Simulation summary

An I atom occupying a Te lattice site (ITe) (next to 1 Hg, 1 Mg and 2 Zn) in Mg₂HgZnTe₄ in Pm, monoclinic (substituted fraction x = 1/16) was studied in r2SCAN, where its unit-cell parameter a equals 7.847 Å, its b equals 4.602 Å, its length of lattice vector c equals 7.878 Å, its doped-site bond distance d_avg, averaged over the 4 nearest neighbours equals 3.096 Å and its atomic volume change ΔΩ/Ω_0 equals 2.124 %.